{"compound": "CdZrCSe", "space_group": "P3m1", "method": "GGA-PBE", "softest optical mode frequency at q = 0 (negative if unstable) [cm^-1]": 72.89}
{"compound": "CoNi₂Cu", "space_group": "R3m", "system": "+2.4% uniaxial strain along [11-20]", "method": "GGA-PBE", "average transverse strain [%]": -0.705}
{"compound": "indium nitride", "system": "-0.75% uniaxial strain along [1-100]", "method": "DFT-LDA", "softest optical mode frequency at q = 0 (negative if unstable) [cm^-1]": 84.37}
{"compound": "MgCoO₂", "space_group": "P3m1", "method": "r²SCAN", "remark": "not the ground state", "max. atomic spin moment ms [Bohr magnetons]": 2.644}
{"compound": "TiMn2", "space_group": "P63/mmc", "system": "+3% uniaxial strain along [1-100], other dimensions held", "method": "GGA-PBEsol", "calculated energy band gap [eV]": 0.0}
{"compound": "ordered Cd₀.₅Zn₀.₅F₂", "system": "2D sheet, +1.2% uniaxial strain along a shortest lattice vector", "method": "GGA-PBEsol", "electron effective mass [mₑ]": 0.56}
{"compound": "In2O", "space_group": "Pn-3m", "method": "GGA-PBE", "density of states within about 0.2 eV of the Fermi energy [states/eV per atom]": 0.489, "C11 [GPa]": 49.01, "C12 [GPa]": 33.45, "C44 [GPa]": -17.06}
{"compound": "Ba2BiTaO6", "space_group": "I4/m", "method": "GGA-PBEsol", "formation energy per atom [eV/atom]": -2.7}